Computed values

Nb2VB6 (R-3m, rhombohedral) | LDA (remark: doubtful: it includes the strain energy of another functional's geometry) | energy of mixing ΔE_mix (reference states: VB2 and NbB2, both in space group P6/mmm) 34.77 meV per atom